Computed values

* B₃N₂P(112̄0) surface (#156), 6.9 Å film: DFT-PBE ionization potential (IP) 4.70 eV
* Ga3Al2As2Sb3 (R3m), (11-20) surface, 4.3 Å film: DFT (LDA) ionization potential (IP) 5.22 eV
* MgCd₂SeTe₂(112̄0) surface (#156), 9.1 Å film: HSE06@PBE ionization potential (IP) 6.00 eV
* YSc2AlN4 (C2/m), (010) surface, 8.0 Å film: hybrid DFT (HSE06) ionization potential (IP) 3.90 eV
* AsPTe3 (C2/m), sheet, 2 layers: r2SCAN+D3(BJ) ionization potential (IP) 4.58 eV
* alpha-diarsenic tritelluride(100) surface, 7.0 Å film: DFT-PBE ionization potential (IP) 4.82 eV
* CaMg₂Bi₂(0001) surface (#164), 15.2 Å film: DFT-PBEsol ionization potential (IP) 3.80 eV
* Hf₂ZrSe₆ (#162), atomically thin sheet, 2 layers: r2SCAN+D3(BJ)-ATM ionization potential (IP) 5.91 eV